DFT results

## tetragonal SeTe (P4/mmm, tetragonal)
PBE+D4 results
calculated band gap: 0.0 eV
measured: Se0.5Te0.5 (alloy, P3121): optical gap = 0.75 eV (approximate, nominal composition, optical absorption)

## (100) orthorhombic Cd<sub>5</sub>S<sub>4</sub>Se surface (Imm2, orthorhombic), 4.2 Å slab
DFT (r2SCAN) results
calculated band gap: 2.4 eV

## ScSbSe2Te (R3m)
DFT (r2SCAN) results
calculated band gap: 0.7 eV

## trigonal AgP<sub>2</sub>S<sub>6</sub>Sc (P-31c, trigonal), atomically thin sheet, 2 layers thick
hybrid DFT (HSE06) results
calculated band gap: 3.0 eV

## ZrTi3S7O (Cm)
DFT (r2SCAN) results
calculated band gap: 0.7 eV

## L12 PdCu3 (Pm-3m), (111) surface, 6.4 Å film
WC results
calculated band gap: 0.0 eV
measured: bulk PdCu3 (Fm-3m): band gap = 0 eV (a metal, no gap)

## (11-20) rhombohedral PdRuSi<sub>4</sub> surface (R-3m, rhombohedral), 8.0 Å slab
DFT-PBEsol results
calculated band gap: 0.0 eV

## CuRu3 (Pm-3m), (111) surface, 8.6 Å film
DFT-PBE results
calculated band gap: 0.0 eV